## Ba2SrIn2AsP3 in Cm
r²SCAN results
directionally averaged hole effective mass (harmonic mean): 0.637 m_0
mixing enthalpy with respect to C2/m Ba2SrIn2As4 and C2/m Ba2SrIn2P4: 5.598 meV atom⁻¹

## Mg2GeSi2O8 in C2/m
r²SCAN results
remark: doubtful
directionally averaged hole effective mass (harmonic mean): 6.240 m_0

## CaI4Li2 in C2/m, #12
r²SCAN results
directionally averaged hole effective mass (harmonic mean): 0.861 m_0

## CrInS3 in Cmc21, #36
LDA results
directionally averaged hole effective mass (harmonic mean): 0.640 m_0
highest spin magnetic moment among all atomic sites: 3.245 Bohr magnetons

## BaCdOPo in P63mc, #186
r²SCAN+D4 results
directionally averaged hole effective mass (harmonic mean): 0.255 m_0

## Cs2Pt3Te4 in Fmmm, #69
GGA-PBEsol results
directionally averaged hole effective mass (harmonic mean): 0.494 m_0
isotropic shear modulus μ (Hill approximation): 7.08 GPa
VRH Young's modulus: 18.82 GPa
Hill-averaged Poisson ratio: 0.330
longitudinal wave velocity of the polycrystalline aggregate: 1.911 km s⁻¹

## SrIn2P2 in R-3m
r²SCAN+D3(BJ)-ATM results
directionally averaged hole effective mass (harmonic mean): 0.152 m_0

## F6InScSn in P3, #143
v2-sregTM results
directionally averaged hole effective mass (harmonic mean): 3.917 m_0

## HKSn in P21/m, #11
r²SCAN+SOC results
directionally averaged hole effective mass (harmonic mean): 0.391 m_0

## ZrSHBr in R3m
HSE06+D3 results
directionally averaged hole effective mass (harmonic mean): 0.903 m_0

## Ga6SSe3Te2 in Cm, #8
rev-vdW-DF2 results
directionally averaged hole effective mass (harmonic mean): 0.412 m_0

## Bi2CsF7 in Cmmm, #65
r²SCAN results
directionally averaged hole effective mass (harmonic mean): 0.820 m_0

## AsBa2Ca2P3Sn2 in Cm, #8
GGA-PBEsol results
directionally averaged hole effective mass (harmonic mean): 0.318 m_0
mixing enthalpy with respect to Cmc21 BaCaSnAs2 and Cmc21 BaCaSnP2: 6.981 meV atom⁻¹

## Hf3ZrS2Se6 in Pm
rVV10 results
directionally averaged hole effective mass (harmonic mean): 0.531 m_0
isotropic shear modulus μ (Hill approximation): 23.11 GPa
VRH Young's modulus: 57.08 GPa
Hill-averaged Poisson ratio: 0.235

## Br4CaLi2 in C2/m, #12
GGA-PBEsol results
directionally averaged hole effective mass (harmonic mean): 1.020 m_0
isotropic shear modulus μ (Hill approximation): 6.14 GPa
VRH Young's modulus: 15.80 GPa
Hill-averaged Poisson ratio: 0.286
longitudinal wave velocity of the polycrystalline aggregate: 2.536 km s⁻¹

## AsIn3P2 in Cc, #9
MVS results
directionally averaged hole effective mass (harmonic mean): 0.225 m_0